First-principles data

GGA-PBE run on HfO2 [Pca21], (100) surface, 7.9 Å film finished: surface energy = 1.2 J/m2
MACE-MPA-0 (machine-learned potential) run on (010) β-Ag2Te surface [P2_1/c], 8.8 Å film finished: surface energy = 0.2 J/m2